B3 BeS by M06-SX => V/N 14.2 Å³/atom
LuCr$_{2}$Si$_{2}$ in No. 139 by DFT-PBEsol => V/N 15.1 Å³/atom